Calculations on a single Si adatom on Si(100)-(2×1), with one Cl on each dimer atom with PBEsol (remark: the same calculation in r2SCAN+rVV10 missed its lab check on barriers; the adatom is metastable, as it's lower once it enters or rearranges the surface; it may sink or react before it hops) yield a hopping diffusion barrier in the easiest direction of 0.548 eV and a hopping diffusion barrier in the second easiest direction of 1.632 eV.